Simulation summary

Formula  Space group  Method  Formation enthalpy [eV/atom]
LaRu2Si2  I4/mmm  r2SCAN  -0.94